Computed values

the reaction Hf(NH3)(Cp)* → Hf(NH2)(Cp)* + H* on Hf/N-terminated HfN(100) by r2SCAN+rVV10//rev-vdW-DF2 (remark: the same calculation in rev-vdW-DF2 missed its lab check; the barrier may be too low, as DFT didn't follow the whole path) → E_a from the adsorbed reactant 0.21 eV
aqueous cleavage of the Si-H bond of Si-H on the dimer of a nine-atom cage cut from Si(100) and capped with H (a cluster model of silicon) by F⁻, associative pathway, 3 additional explicit waters, etchant concentration 1 mol/L by ωB97M-V/C-PCM//B3LYP-D4 (remark: this method missed its lab check; the change with temperature is unreliable) → per-bond log10 TST rate (rate in s⁻¹) for 1 M etchant at T = 80 °C -9.0
zinc-blende GaAs (F-43m), F on As's site, net spin 1 μB at charge +1 and 0 μB at charge 0 by HSE06 (remark: one charge is never the lowest (negative U); it has rearranged away from the named sites) → generalised configuration coordinate offset ΔQ between the +1 and 0 charge states 10.36 amu^½ Å, largest atom displacement on changing charge state, +1/0 0.88 Å
P42/nmc-phase Hf0.5Zr0.5O2 whose cation sites are 3.12% Sc and whose anion sites are 1.56% F, stress-free, Zr16Hf15ScO63F SQS supercell, one configuration by r2SCAN+rVV10 (remark: not checked against measurements) → shortest pseudocubic lattice parameter 5.066 Å, second-longest pseudocubic lattice parameter 5.066 Å, longest edge of the pseudocubic cell 5.188 Å
InGaZnO4 (amorphous, surface OH: 6.9 nm⁻²), band of the O-H stretch of hydrogen-bonded OH bonded to Ga and Hf (one mode per cell) at the reacting site after the step O-HfCl3* + H2O → O-HfCl2(OH)* + HCl (earlier: HfCl4 binds at O-H and loses Cl as HCl), 1.2 nm² per periodic cell by r2SCAN+rVV10 (remark: such values missed their lab check in r2SCAN+rVV10; one small patch, and a learned potential made the glass; other bonds also changed, which the equation doesn't show; the product may have lower forms) → harmonic vibrational wavenumber ν̃ 3576 cm^-1, harmonic wavenumber after deuteration (H → D) 2604 cm^-1
a free-standing (001) film of 6 cation layers cut from monoclinic (P21/c) HfO2, 2×1 cell, bare, doped with 2 Sm for Hf and 1 O vacancy per 53 Å² cell, dopants in the outermost cation layer by one-shot HSE06 on r2SCAN+rVV10 orbitals and geometries (remark: the same calculation in r2SCAN+rVV10 missed its lab check; includes a lasting rearrangement of the host; the doped film is only metastable with the dopants in the middle) → segregation energy from the film center, negative if favorable -1.224 eV per Sm
reaction AlH(CH3)2* → Al(CH3)2* + H* on Al-terminated θ-CuAl2(001) precovered with 2.2 Me-amd per nm², 1.83 nm² cell, Me-amd: N,N'-dimethylacetamidinate by rev-vdW-DF2 (remark: the layer has a lower arrangement that the search missed) → r(Al···H) of the scissile bond in the transition structure 2.60 Å, ν_imag of the transition state (magnitude, slab frozen) 108 cm^-1, net Bader charge of the adsorbate at the transition state -0.82 e, ZPE(TS) − ZPE(reactant state) -0.05 eV
the reaction Ir(acac)3* → Ir(acac)2* + acac* on Ir(111) precovered with 3.7 CO per nm², 1.61 nm² cell, acac: acetylacetonate by harmonic transition-state theory on RPBE//rev-vdW-DF2 (remark: any barrier to entering the layer is left out; DFT didn't follow the whole path; may be too fast, as any rise to the separated fragments isn't counted) → log10 of the unblocked reaction probability per gas-surface encounter at 300 °C (no blocking by the layer) -47.6
amorphous In-Ga-Zn oxide (In:Ga:Zn = 3:1:1), O atom (of a hydroxyl; neighbours In at 2.17 Å (which has 5 O), In at 2.37 Å (6 O), In at 2.55 Å (6 O); H at 0.993 Å; 0.99 Å from the defect) at interstitial H (charge +1; as a hydroxyl; nearest metals In at 2.4 Å, Zn at 2.6 Å, In at 2.6 Å, In at 2.9 Å and Ga at 3.0 Å), 1 eV broadening, energy scale calibrated to ZnO's measured peak by r2SCAN with half a core hole (remark: not checked against measurements; a learned potential made the glass) → cross section at the 1st of 5 maxima in the O K-edge NEXAFS spectrum 0.82 Mb, maximum cross-section σ_max of O K-edge absorption peak 2 of 5 1.18 Mb, maximum cross-section of the 3rd of 5 peaks in the O K-edge absorption spectrum 1.20 Mb, O K-edge XAS peak cross-section (peak 4 of 5) 0.98 Mb, O K-edge XAS peak cross-section (peak 5 of 5) 0.49 Mb
diamond cubic Si, As–Pt complex (AsSi–PtSi), spin-polarized, total moment 0 μB at charge state +1 and 1 μB at charge state 0 by r2SCAN + one-dimensional multiphonon theory with HSE06 coupling (remark: from an extrapolated curve; other routes probably dominate; such values missed their lab check badly, and real capture can be far faster) → σ_n (direct multiphonon, 300 K, q = +1) 3e-20 cm², hole trapping cross-section at 300 K, direct multiphonon mechanism, trap charge 0 before capture 2.1e-17 cm²
c-C(CO)CHCHCHCH/Rh(100) by rev-vdW-DF2 (remark: this method missed its lab check on binding energies) → harmonic Gibbs free energy of adsorption at 10 Pa and 200 °C -2.53 eV, harmonic Gibbs free energy of adsorption at 10 Pa and 300 °C -2.24 eV, harmonic Gibbs free energy of adsorption at 10 Pa and 400 °C -1.95 eV
the reaction Sc(MeCp)3* → Sc(cyclo[C(CH2)CHCHCHCH])(MeCp)2* + H* on Al/Sc-terminated Al3Sc(111) precovered with 6.9 H per nm², 2.03 nm² cell by rev-vdW-DF2 (remark: this method missed its lab check on clean surfaces' barriers; the surface itself rearranges; the barrier may be too high, as the path starts above the reactants' lowest state; the search may have missed a lower arrangement of the layer) → E_a from the adsorbed reactant 1.32 eV
hydroxylated MgO(111), with 13.1 bridging OH per nm², after replacing 6.6 OH per nm² by F, reaction OH(surface) + 1/2 F2(g) → F(surface) + 1/2 O2(g) + 1/2 H2(g), 0.92 nm² cell by HSE06//r2SCAN+rVV10 (remark: not checked against measurements) → average reaction energy from zero to this coverage -1.16 eV
aqueous conversion of [Cu(C2H6O2)(H2O)2]⁺ (distorted T-shaped, singlet, ligand bound by 1 alcohol OH, protonated at alcohol O and coordinated alcohol O) to [Cu(C2H6O2)(H2O)]⁺ (T-shaped, singlet, ligand bound by 2 alcohol OH, protonated at coordinated alcohol O ×2), balanced by liquid water; ligand, in any protonation state: ethylene glycol by LC-ωPBE-D3(BJ)/SMD//B3LYP-D4 with no outer waters (remark: not checked against measurements) → ΔG⦵ at 25 °C -8.3 kJ mol⁻¹
amorphous gallium-zinc oxide (1:5 Ga:Zn), O atom (bonded to 1 Ga and 2 Zn; 3.07 Å from the defect) at an O vacancy (charge +2; the missing O was bonded to 4 Zn; nearest metals Zn at 2.1 Å, Zn at 2.4 Å, Zn at 2.6 Å, Zn at 3.0 Å and Ga at 3.2 Å) by HSE06 on r2SCAN geometries (remark: such values missed their lab check; a learned potential made the glass; includes a lasting rearrangement of the glass) → ¹⁷O quadrupole coupling constant (C_Q) 2.75 MHz
Co-for-Ru substitution at the Σ7 [-111] (321) symmetrical tilt GB of RuAl (CsCl prototype), 1.0 solute atoms/nm² by r2SCAN + Landauer transport (remark: this method missed its lab check on pure metals' clean boundaries; what a magnetic solute adds depends strongly on the functional; the functionals differ on the solute's moment; may not be converged) → increase in resistance-area product over the clean boundary -0.1 fΩ m², area-normalized resistance 1.02 fΩ m², average electron reflection coefficient 58.3 %, Landauer–Büttiker conductance per unit area 0.5706 ×10¹⁵ S/m²
wurtzite AlN (P6_3mc), S–Zr complex (SN–ZrAl), most stable geometry for each charge state by DD-r2SCAN (remark: not checked against measurements) → minimum principal component of the elastic dipole tensor for q = 0 (positive = expansive) 27.4 eV, intermediate principal elastic dipole component, charge 0 (sign convention: positive = expansive) 32.7 eV, maximum eigenvalue of the elastic dipole tensor P_ij for q = 0 (positive = expansive) 32.7 eV
zinc-blende BP, Au incorporated on the B sublattice (AuB), under the most favourable growth conditions for the dopant, Δμ_Au = 0 eV and Δμ_B = -0.65 eV relative to the elemental phases by r2SCAN with HSE06 band edges (remark: not converged with the cell's size; not checked against measurements) → E_f(q = +2, E_F = E_VBM) 3.62 eV, E_f(q = +1, E_F = E_VBM) 3.74 eV, E_f(q = 0, E_F = E_VBM) 4.44 eV, E_f(q = -1, E_F = E_VBM) 5.73 eV, E_f(q = -2, E_F = E_VBM) 8.18 eV, formation energy for E_F in the middle of the band gap 4.44 eV
CH3OH* → CH3O* + H* on Ru(10-15) precovered with 5.9 C2H5/nm², slab cell with a surface area of 1.35 nm² by optB88-vdW//rev-vdW-DF2 (remark: the same calculation in rev-vdW-DF2 missed its lab check on clean surfaces' barriers; the layer rearranges into a higher form than its reference, and a lower one may exist; the layer rearranges into a lower form than its reference; the layer has a lower arrangement that the search missed; the search may have missed a lower arrangement of the layer) → reverse barrier height, E_b,rev, from products at infinite separation on the surface 1.01 eV
α-GaN, Li–F complex (Li_Ga–F_i), spin-polarized, total moment 1 μB at charge state -2 and 0 μB at charge state -3 by r²SCAN (remark: the pair isn't bound at some charges; this method missed its lab check) → ε(2-/3-) − E_v 1.84 eV, E_c − ε(2-/3-) 0.52 eV
gaseous ZnEtBr, name: bromo(ethyl)zinc by binary-encounter-Bethe (BEB) theory on Hartree-Fock orbitals with an ωB97M-V threshold (remark: this method missed its lab check) → σ_max (total electron-impact ionization) 12.2 Å²
gas-phase protolysis Co(EtCp)2 + N2H4 → Co(NH2NH)(EtCp) + EtCpH, EtCpH: 1-ethylcyclopentadiene by ωB97M-V//ωB97X-D3(BJ) (remark: this method missed its lab check on transition metals' reaction enthalpies) → ΔH of reaction at 298 K 103.0 kJ mol⁻¹, Δ_rG(100 °C, 1 bar) 91.0 kJ mol⁻¹, Δ_rG(200 °C, 1 bar) 88.3 kJ mol⁻¹, Δ_rG(300 °C, 1 bar) 85.7 kJ mol⁻¹, Δ_rG(400 °C, 1 bar) 83.2 kJ mol⁻¹
aqueous-phase [Cd(C2H5O7P2)(H2O)4]−, octahedral, singlet, ligand bound by 2 phosphoryl O, protonated at alcohol O and phosphoryl O; ligand, in any protonation state: 1-hydroxyethane-1,1-diphosphonate by ωB97M-V/SMD//B3LYP-D4 with no outer waters → orbital energy of the HOMO -9.239 eV, energy of the lowest unoccupied molecular orbital (which may be diffuse) 0.532 eV, implicit-solvent free energy of solvation -470.4 kJ mol⁻¹, magnitude of the dipole moment with the center of mass as origin 22.69 D
HfZrO4 (Pc), Co incorporated on the Hf sublattice (CoHf), polar o-phase, layer-ordered Hf/Zr (alternating (001) planes), q = -3, S = 1 state, quasi-C1 symmetry by PBEsol on HSE06 geometries → sum of Co atomic spin populations 1.99 electrons, sum of Hf atomic spin populations -0.01 electrons, sum of O atomic spin populations 0.10 electrons, sum of Zr atomic spin populations -0.09 electrons